{"formula": "non-crystalline Si₂N₂O", "case": "reaction Si-O + NH3 → Si-NH2 + H-O of one molecule with one Si-O bond, one bond chosen for a low TS, 1.63 Å long, coordination 3 O + 1 N at the attacked Si and 2 Si at the leaving O, angle at that O 120°", "xc": "r2SCAN+rVV10", "remark": "a learned potential made the glass", "ZPE correction to the energy of the reactant complex (relative to the isolated molecule and pristine glass) [eV]": 0.15}
{"formula": "dissociation of adsorbed BHCl into adsorbed BH and Cl on Ni(111)", "xc": "harmonic transition-state theory on optB88-vdW//rev-vdW-DF2", "remark": "the same calculation in rev-vdW-DF2 missed its lab check on barriers; the saddle has no imaginary mode on a rigid slab", "log10 k_fwd (s⁻¹) at 200 °C": 7.7, "log10 k_fwd (s⁻¹) at 300 °C": 8.6, "log10 k_fwd (s⁻¹) at 400 °C": 9.2, "log10(k_rev/s⁻¹) at 300 °C, per site at unit coverages": 6.2}
{"formula": "amorphous InZnO_x (In/Zn = 1/1)", "case": "metal with a share of the trapped electrons at an O vacancy (charge 0)", "xc": "HSE06 ΔSCF on r2SCAN geometries", "remark": "not checked against measurements; a learned potential made the glass; some sites may ionize in a larger cell; some sites aren't minima in HSE06; some sites include a lasting rearrangement of the glass", "average In 3d binding energy shift for 15 sites occupied by In, with respect to the In average in the defect-free film [eV]": -0.22, "lowest In 3d chemical shift from the mean indium binding energy in the defect-free film (15 sites where the atom is indium) [eV]": -0.78, "highest In 3d core-level shift among 15 In sites, relative to the mean In 3d binding energy of the defect-free film [eV]": 0.19, "In 3d binding energy shift scatter (1σ, 15 sites where the selected atom is In) [eV]": 0.23, "mean In 3d core-level binding-energy shift over the 5 sites bonded to 3 O (relative to the In mean in the defect-free film) [eV]": -0.17, "mean In 3d core-level binding-energy shift over the 6 sites bonded to 4 O (relative to the In mean in the defect-free film) [eV]": -0.23}
{"formula": "orthorhombic tungsten monoboride", "xc": "r2SCAN with spin–orbit coupling + Boltzmann transport", "remark": "the same calculation in r2SCAN missed its lab check", "phonon-limited electrical resistivity along a at 295 K [uOhm cm]": 18.6, "ρ_b(295 K), phonon-limited [uOhm cm]": 13.5, "ρ_c(295 K), phonon-limited [uOhm cm]": 12.3, "direction-averaged phonon-limited resistivity at 295 K [uOhm cm]": 14.3}
{"formula": "ion-pair dissociation of gaseous Mo(PF₃) into Mo⁺ and PF₃⁻ by electron impact", "xc": "ωB97M-V//ωB97X-D3(BJ)", "remark": "not checked against measurements; a ground state's spin is unsure", "0 K thermochemical threshold energy [eV]": 7.32}
{"formula": "amorphous InGaZnO₄ quenched at 3 K/ps", "case": "In atom (bonded to 4 O and 1 H; to 5 O without the defect; 2.06 Å from the defect) at an O vacancy holding one H (charge +1; as H on metal; the missing O was bonded to 1 In, 1 Ga and 2 Zn; nearest metals Zn at 1.8 Å, In at 2.2 Å, Zn at 2.3 Å, Zn at 3.0 Å and Ga at 3.1 Å)", "xc": "DFT-r2SCAN", "remark": "such values missed their lab check, which had only other elements; a learned potential made the glass", "nuclear quadrupole interaction constant C_Q(¹¹⁵In) [MHz]": -204, "quadrupolar asymmetry parameter η_Q": 0.41}
{"formula": "α-cristobalite SiO₂(101) with single silanols (one OH per surface Si) at 4.9 per nm²", "case": "reaction O-AlEt2* + H2O + H2O → O-AlEt(OH)* + C2H6 + H2O (co-reactant's ligand exchange; following O-H* + AlEt3 → O-AlEt2* + C2H6; the grafted Al is bonded to one O and one OH of the surface), 1.63 nm² surface cell", "xc": "r2SCAN+rVV10", "lower limit of the transition-state imaginary frequency [cm⁻¹]": 549}
{"formula": "CuAl2", "sg": "I4/mcm", "case": "randomly placed interstitial H atoms, 2.9 per 100 lattice sites", "xc": "r2SCAN on PBEsol geometries", "approx. Cu share of PDOS(E_F) [%]": 55, "approx. Al share of PDOS(E_F) [%]": 45, "approx. H share of PDOS(E_F) [%]": 0.0}
{"formula": "gas-phase dissociative ionization e⁻ + CF3COMe → CF3 + CH3CO⁺ + 2 e⁻", "case": "parent molecule: 1,1,1-trifluoroacetone", "xc": "ωB97M-V//ωB97X-D3(BJ)", "0 K thermochemical threshold energy [eV]": 10.56}
{"formula": "freestanding (001)-oriented tetragonal Hf₀.₅Zr₀.₅O₂ (P42/nmc) thin film with a thickness of 6 cation layers", "case": "indexed on a 3.6 × 3.6 × 5.2 Å cell, Hf and Zr in alternate planes, at +3% biaxial strain, bare, held to its symmetry", "xc": "r2SCAN on r2SCAN+rVV10 geometries", "remark": "not checked against measurements; keeps its phase only while its symmetry is held", "E_surf (mean of both faces, relative to the equally strained crystal) [J m⁻²]": 1.41, "ΔE vs. unstrained bulk m-phase (P21/c) [meV per cation]": 606.0, "absolute vacuum-level difference between the two surfaces [eV]": 0.00}
{"formula": "bare Mo(110)", "case": "C atom (bonded to 3 H and Pt) of intact adsorbed Pt(MeCp)Me3, coverage 0.89 per nm²", "xc": "RPBE ΔSCF on r2SCAN+rVV10 geometries", "remark": "not checked against measurements; partly dissociated, with a bond stretched by over 18%", "C 1s core-level shift with respect to C bound to 3 H and Pt in gaseous Pt(MeCp)Me3 after adding the adsorbate-free surface's work function [eV]": -1.39}
{"formula": "hexagonal gallium mononitride", "case": "O interstitial defect (Oᵢ), q = +1, S = 1/2, no electron-phonon scattering, defect density 1e20 cm⁻³, orientational average", "xc": "PBEsol (partly with r2SCAN force constants) + T-matrix and Boltzmann transport", "remark": "the same calculation in r2SCAN missed its lab check on dopants that give free carriers; the defect's scattering is probably a little low; leaves out scattering by the defect's spin or reorientation; from a small supercell, whose images affect the defect strongly", "lattice thermal conductivity at 300 K with a boundary scattering length of 20 nm [W m⁻¹ K⁻¹]": 16.0, "lattice thermal conductivity at 300 K with a boundary scattering length of 100 nm [W m⁻¹ K⁻¹]": 35.0, "lattice thermal conductivity at 300 K with a boundary scattering length of 1000 nm [W m⁻¹ K⁻¹]": 67.1}
{"formula": "YAu3", "sg": "Pmmn", "case": "r2SCAN structure, axes a < c < b", "xc": "LAK + Boltzmann transport with a constant mean free path", "remark": "not checked against measurements", "transverse orbital magnetoresistance Δρ/ρ at Bλ = 100 T nm (averaged over three axes) [%]": 2.4, "transverse orbital magnetoresistance Δρ/ρ at Bλ = 1000 T nm (averaged over three axes) [%]": 65, "orbital magnetoresistance with field parallel to current (average of three axes, B times mean free path = 100 T nm) [%]": 0.89, "orbital magnetoresistance with field parallel to current (average of three axes, B times mean free path = 1000 T nm) [%]": 14}
{"formula": "interstitial O in a stack of amorphous SiO2 between Mo(110) electrodes with 1.8 more O per nm²", "case": "1.2 Å from the electrode's outer plane at interface 1, 8.9×10¹³ per cm²", "xc": "DFT-HSE06", "remark": "one site in one model; not checked against measurements", "E_form (E_F = electrode Fermi level, μ referenced to molecular O₂) [eV]": -3.96}
{"formula": "the gas-phase reaction Pb(NEtMe)2 → Pb(NEtMe) + NEtMe", "xc": "ωB97M-V//PBE0-D3(BJ)", "remark": "not checked against measurements", "bond dissociation enthalpy (BDE) at 298 K [kJ/mol]": 186.4, "free energy change ΔG for the reaction at 298 K, 1 bar [kJ/mol]": 128, "free energy change ΔG for the reaction at 500 K, 1 bar [kJ/mol]": 87, "free energy change ΔG for the reaction at 700 K, 1 bar [kJ/mol]": 46}
{"formula": "free-standing monolayer h-BN with a four-atom hole (one N and its three neighbours) whose 6 rim atoms are replaced by O", "case": "in a periodic sheet of 68 atoms", "xc": "r2SCAN+rVV10", "net spin magnetic moment μ_s [Bohr magnetons]": 0.00, "radius of the widest straight channel through the sheet (to the nuclei) [Å]": 2.55, "out-of-plane buckling [Å]": 0.01, "largest displacement of an atom as the defect relaxes [Å]": 0.10}